Simulation summary

MACE-MPA-0 (machine-learned potential) run on AgBiOTe (space group P4/nmm) finished: formation enthalpy = -0.67 eV/atom